Calculations on Mg2SiTe4 (I-42m) with rev-vdW-DF2 (remark: doubtful: it includes the strain energy of another functional's geometry) yield a formation energy from the elements of -0.47 eV atom⁻¹.
Calculations on HgAg2GeSSe3 (Cm) with PET-OMAD-S (machine-learned potential) yield a formation energy from the elements of -0.19 eV atom⁻¹.